{"formula": "amorphous Si3N4 film surface with NH2 and NH site densities of 4.3 and 4.3 nm⁻², respectively", "case": "bis(ethylcyclopentadienyl)ruthenium adsorbed on a full inhibitor layer of methanesulfonic acid (bound by MeSO3H + NH2* → CH3SO3* + NH3; 3.4 per nm²), slab cell with a surface area of 1.16 nm²", "xc": "transition-state theory on HSE06-D3(BJ)//r2SCAN+rVV10", "remark": "not checked against measurements; one patch of a glass that a learned potential made; the slab has a lower form; with estimated vibrations", "Arrhenius activation energy of molecular desorption at 250 °C [eV]": 0.73, "log10 of the molecular desorption rate constant in s⁻¹ at 150 °C": 9.6, "log10 of the molecular desorption rate constant in s⁻¹ at 250 °C": 11.2, "log10 of the molecular desorption rate constant in s⁻¹ at 350 °C": 12.4}
{"formula": "hydroxylated m-ZrO2(-111), bridging OH coverage 4.5 nm⁻²", "case": "H2O adsorbed on a full inhibitor layer of (dimethylamino)trimethylsilane (bound by SiMe3(NMe2) + H* → SiC3H9* + C2H7N; 3.0 per nm²), slab cell with a surface area of 1.33 nm²", "xc": "transition-state theory on optB88-vdW//r2SCAN+rVV10", "remark": "r2SCAN+rVV10 missed its lab check on layers' densities and losses", "Arrhenius activation energy of molecular desorption at 250 °C [eV]": 0.66, "log10 of the molecular desorption rate constant in s⁻¹ at 150 °C": 8.7, "log10 of the molecular desorption rate constant in s⁻¹ at 250 °C": 10.2, "log10 of the molecular desorption rate constant in s⁻¹ at 350 °C": 11.2, "log10 of the molecular desorption rate constant in s⁻¹ at 450 °C": 12.0}
{"formula": "pristine Ru(0001)", "case": "tricarbonyl(trimethylenemethane)ruthenium adsorbed on a full inhibitor layer of hexanethiol (bound by HexSH → C6H13S* + ½ H2; 5.7 per nm²), less one molecule per cell,, slab cell with a surface area of 1.57 nm²", "xc": "transition-state theory on r2SCAN+rVV10", "remark": "not checked against measurements; with estimated vibrations", "Arrhenius activation energy of molecular desorption at 250 °C [eV]": 0.48, "log10 of the attempt frequency for molecular desorption in s⁻¹ at 250 °C": 17.6, "log10 of the molecular desorption rate constant in s⁻¹ at 150 °C": 11.9, "log10 of the molecular desorption rate constant in s⁻¹ at 250 °C": 13.0}
{"formula": "a-Al2O3 slab with 7.2 surface OH per nm²", "case": "bis(ethylcyclopentadienyl)ruthenium adsorbed on a full inhibitor layer of ethanol (bound by EtOH + OH* → C2H5O* + H2O; 5.4 per nm²), less one molecule per cell,, slab cell with a surface area of 1.11 nm²", "xc": "transition-state theory on rev-vdW-DF2//r2SCAN+rVV10", "remark": "not checked against measurements; one patch of a glass that a learned potential made; the slab has a lower form; with estimated vibrations", "Arrhenius activation energy of molecular desorption at 250 °C [eV]": 0.68, "log10 of the molecular desorption rate constant in s⁻¹ at 150 °C": 10.2, "log10 of the molecular desorption rate constant in s⁻¹ at 250 °C": 11.7, "log10 of the molecular desorption rate constant in s⁻¹ at 350 °C": 12.8}
{"formula": "pristine Mo(110)", "case": "MoO2Cl2 adsorbed on a full inhibitor layer of chlorotrimethylsilane (bound by SiMe3Cl → SiC3H9* + Cl*; 2.0 per nm²), less one molecule per cell,, slab cell with a surface area of 1.54 nm²", "xc": "transition-state theory on optB88-vdW//r2SCAN+rVV10", "remark": "not checked against measurements; with estimated vibrations", "Arrhenius activation energy of molecular desorption at 400 °C [eV]": 4.77, "log10 of the molecular desorption rate constant in s⁻¹ at 250 °C": -27.9, "log10 of the molecular desorption rate constant in s⁻¹ at 400 °C": -17.6, "log10 of the molecular desorption rate constant in s⁻¹ at 550 °C": -11.1}
{"formula": "a-SiO2 slab with 4.1 surface OH per nm²", "case": "bis(ethylcyclopentadienyl)ruthenium adsorbed on a full inhibitor layer of butyltrihydroxysilane (bound by Si(nBu)(OH)3 + H* → SiC4H11O2* + H2O; 2.8 per nm²), less one molecule per cell,, slab cell with a surface area of 1.45 nm²", "xc": "transition-state theory on ωB97M-V//r2SCAN+rVV10", "remark": "not checked against measurements; one patch of a glass that a learned potential made; the slab has a lower form; with estimated vibrations", "Arrhenius activation energy of molecular desorption at 250 °C [eV]": 1.02, "log10 of the molecular desorption rate constant in s⁻¹ at 150 °C": 6.1, "log10 of the molecular desorption rate constant in s⁻¹ at 250 °C": 8.4, "log10 of the molecular desorption rate constant in s⁻¹ at 350 °C": 10.0}
{"formula": "clean (100) surface of TiN", "case": "tricarbonyl(trimethylenemethane)ruthenium adsorbed on a full inhibitor layer of CF3COOH (bound by CF3COOH → C2O2F3* + ½ H2; 5.6 per nm²), less one molecule per cell,, slab cell with a surface area of 1.78 nm²", "xc": "transition-state theory on r2SCAN+rVV10", "remark": "not checked against measurements; its electronic state is in doubt; with estimated vibrations", "Arrhenius activation energy of molecular desorption at 250 °C [eV]": 0.58, "log10 of the attempt frequency for molecular desorption in s⁻¹ at 250 °C": 17.6, "log10 of the molecular desorption rate constant in s⁻¹ at 150 °C": 10.6, "log10 of the molecular desorption rate constant in s⁻¹ at 250 °C": 12.0, "log10 of the molecular desorption rate constant in s⁻¹ at 350 °C": 12.9}
{"formula": "pristine Cu(111)", "case": "RuO4 adsorbed on a full inhibitor layer of acetylacetone (enol) (bound by Hacac → C5H7O2* + ½ H2; 2.7 per nm²), less one molecule per cell,, slab cell with a surface area of 1.48 nm²", "xc": "transition-state theory on optB88-vdW//r2SCAN+rVV10", "remark": "not checked against measurements; the inhibitors move aside, over an unknown barrier; with estimated vibrations", "Arrhenius activation energy of molecular desorption at 250 °C [eV]": 3.11, "log10 of the molecular desorption rate constant in s⁻¹ at 150 °C": -20.1, "log10 of the molecular desorption rate constant in s⁻¹ at 250 °C": -13.0, "log10 of the molecular desorption rate constant in s⁻¹ at 350 °C": -8.2}
{"formula": "amorphous HfO2 with 6.7 OH per nm²", "case": "(3-aminopropyl)triethoxysilane adsorbed, 1.19 nm² cell", "xc": "transition-state theory on optB88-vdW//r2SCAN+rVV10", "remark": "not checked against measurements; one patch of a glass that a learned potential made", "Arrhenius activation energy of molecular desorption at 250 °C [eV]": 2.02, "log10 of the molecular desorption rate constant in s⁻¹ at 150 °C": -3.0, "log10 of the molecular desorption rate constant in s⁻¹ at 250 °C": 1.6, "log10 of the molecular desorption rate constant in s⁻¹ at 350 °C": 4.7, "log10 of the molecular desorption rate constant in s⁻¹ at 450 °C": 7.0}
{"formula": "pristine W(110)", "case": "CF3C2H4SH adsorbed, slab cell with a surface area of 1.13 nm²", "xc": "transition-state theory on rev-vdW-DF2//r2SCAN+rVV10", "remark": "this method missed its lab check on desorption", "Arrhenius activation energy of molecular desorption at 250 °C [eV]": 1.63, "log10 of the molecular desorption rate constant in s⁻¹ at 150 °C": -0.7, "log10 of the molecular desorption rate constant in s⁻¹ at 250 °C": 3.0, "log10 of the molecular desorption rate constant in s⁻¹ at 350 °C": 5.5, "log10 of the molecular desorption rate constant in s⁻¹ at 450 °C": 7.3}
{"formula": "a-TiO2 slab with 4.1 surface OH per nm²", "case": "bis(cyclopentadienyl)ruthenium adsorbed, slab cell with a surface area of 1.46 nm²", "xc": "transition-state theory on optB88-vdW//r2SCAN+rVV10", "remark": "not checked against measurements; one patch of a glass that a learned potential made", "Arrhenius activation energy of molecular desorption at 250 °C [eV]": 1.07, "log10 of the molecular desorption rate constant in s⁻¹ at 150 °C": 3.6, "log10 of the molecular desorption rate constant in s⁻¹ at 250 °C": 6.1, "log10 of the molecular desorption rate constant in s⁻¹ at 350 °C": 7.7, "log10 of the molecular desorption rate constant in s⁻¹ at 450 °C": 8.9}
{"formula": "AlN(0001) surface terminated by NH2 on three quarters of the top Al and by NH3 on the remaining quarter", "case": "aniline adsorbed, slab cell with a surface area of 1.00 nm²", "xc": "transition-state theory on r2SCAN+rVV10", "remark": "not checked against measurements; the polar slab has an unscreened field", "Arrhenius activation energy of molecular desorption at 250 °C [eV]": 0.55, "log10 of the attempt frequency for molecular desorption in s⁻¹ at 250 °C": 16.7, "log10 of the molecular desorption rate constant in s⁻¹ at 150 °C": 10.1, "log10 of the molecular desorption rate constant in s⁻¹ at 250 °C": 11.4, "log10 of the molecular desorption rate constant in s⁻¹ at 350 °C": 12.2, "log10 of the molecular desorption rate constant in s⁻¹ at 450 °C": 12.8}